Computed values

CH3C(O)CHCHCHCHCH(ads) → CH2C(O)CHCHCHCHCH(ads) + H(ads) on the Mo(110) surface | harmonic transition-state theory on rev-vdW-DF2 (remark: this method missed its lab check on barriers) | base-10 logarithm of the forward reaction rate constant in s⁻¹ at 200 °C: 5.7 | base-10 logarithm of the forward reaction rate constant in s⁻¹ at 300 °C: 6.9 | base-10 logarithm of the forward reaction rate constant in s⁻¹ at 400 °C: 7.8 | base-10 logarithm of the per-site reverse rate constant in s⁻¹ at 300 °C and unit coverages: 1.4
formation of SiOC(CH3)(CHC(CH3)(O))* and CH3* from Si(CH3)(OC(CH3)(CHC(CH3)(O)))* on the (0001) surface of ruthenium | harmonic transition-state theory on rev-vdW-DF2 (remark: this method missed its lab check on barriers) | base-10 logarithm of the forward reaction rate constant in s⁻¹ at 200 °C: -1.9 | base-10 logarithm of the forward reaction rate constant in s⁻¹ at 300 °C: 0.7 | base-10 logarithm of the forward reaction rate constant in s⁻¹ at 400 °C: 2.5 | base-10 logarithm of the per-site reverse rate constant in s⁻¹ at 300 °C and unit coverages: 3.4